Cu2Cr3SbSe8 (space group R-3m), neutral Cu vacancy, pure-element reservoirs, 28-atom supercell
functional: DFT-PBEsol
formation energy: 0.54 eV